Calculated properties

compound; space group; case; method; energy difference ΔE with respect to the unstrained lattice [meV atom⁻¹]; mean in-plane stress σ∥ (positive = tensile) [GPa]
rutile SnO2; P42/mnm; -1.2% biaxial strain in the (110) plane; LAK; 6.761; -6.997
InGaZnO4 (IGZO); R3m; +1.5% (0001) biaxial strain, out-of-plane dimension fixed; PET-OMAD-S+D3(BJ) (machine-learned potential); 6.209; 5.517
VTaC2; P-6; -1.2% biaxial strain in the (11-20) plane; DFT (PBE); 2.724; -3.113
NiPdGe2; P21/m; under biaxial strain of +0.5% in the (001) plane; PET-MAD-S 1.6 (machine-learned potential); 0.402; 0.866